MACE-MPA-0 (machine-learned potential) gives a freestanding sheet of WS2 (+4.5% uniaxial strain along the shortest lattice vector) a wavenumber of the lowest-lying optical phonon at the Brillouin zone centre (negative if imaginary) of 252.4 cm^-1.
MACE-MPA-0 (machine-learned potential) predicts that ordered Ta1.5Nb0.5Se5 in No. 99 has a wavenumber of the lowest-lying optical phonon at the Brillouin zone centre (negative if imaginary) of -62.49 cm^-1.
Tersoff (force field) gives 4H-SiC in No. 186 (uniaxial strain ∥ [0001]: -2.4%) a wavenumber of the lowest-lying optical phonon at the Brillouin zone centre (negative if imaginary) of 211.2 cm^-1.
PET-OMat-S (machine-learned potential) gives L12 Co3Ti in No. 221 a wavenumber of the lowest-lying optical phonon at the Brillouin zone centre (negative if imaginary) of 190.6 cm^-1.
MACE-MPA-0+D3(BJ) (machine-learned potential) predicts that 1T-SnSe2 (under biaxial strain of -1% in the (0001) plane) has a wavenumber of the lowest-lying optical phonon at the Brillouin zone centre (negative if imaginary) of 117.8 cm^-1.
PET-OMat-S (machine-learned potential) gives FeLi2P2Se6 in No. 149 a wavenumber of the lowest-lying optical phonon at the Brillouin zone centre (negative if imaginary) of 49.46 cm^-1.
PBE+D3(BJ) predicts that ordered GaSe0.5S0.5 in No. 187 (under biaxial strain of -1% in the (0001) plane) has a wavenumber of the lowest-lying optical phonon at the Brillouin zone centre (negative if imaginary) of 22.32 cm^-1.
PET-OMat-S (machine-learned potential) gives Cu2AgNi in No. 164 a wavenumber of the lowest-lying optical phonon at the Brillouin zone centre (negative if imaginary) of 61.27 cm^-1.